First-principles data

* splitting of surface-bound HCl into surface-bound Cl and H on (112)-oriented, Si-terminated tetragonal MoSi2 predosed with nitrogen to a surface density of 9.7 atoms/nm², surface cell area 1.24 nm²: harmonic transition-state theory on rev-vdW-DF2 (remark: this method missed its lab check on clean surfaces' barriers; the surface itself rearranges; the layer rearranges into a lower form than its reference; the layer has a lower arrangement that the search missed; the barrier may be too high, as the path starts above the reactants' lowest state; may include a further rebuilding of the surface) log10 of the backward rate constant in s⁻¹ (300 °C, per site at unit coverages) -8.9